PET-OMat-S (machine-learned potential) gives PtMn4 (I4/m) (remark: not the ground state) a formation enthalpy of -0.13 eV/atom.
SevenNet-0 (machine-learned potential) predicts that Ti2ZnO (Cmcm) has a formation enthalpy of -1.33 eV/atom.
SCAN+rVV10 gives Zn4S2TeSe (P222_1) (2/2 superlattice) (remark: doubtful: it includes the strain energy of another functional's geometry) a formation enthalpy of -0.76 eV/atom.
DFT (PBEsol) gives MgAgHf2Zr2Pd2 (P4mm) (2/2 superlattice) a formation enthalpy of -0.41 eV/atom.
r²SCAN+SOC gives MoPtSi (Pnma) (remark: doubtful: it includes the strain energy of another functional's geometry) a formation enthalpy of -0.49 eV/atom.
MS-B86bl predicts that TaRhCoCd (I-4m2) (remark: doubtful: it includes the strain energy of another functional's geometry) has a formation enthalpy of -0.12 eV/atom.
DFT (PBEsol) predicts that La2NiPtCu4 (Pc) (2/2 superlattice) has a formation enthalpy of -0.32 eV/atom.
DFT-LDA predicts that Sc3CuPt (P2/m) (1 + 1 superlattice) (remark: doubtful: it includes the strain energy of another functional's geometry) has a formation enthalpy of -0.55 eV/atom.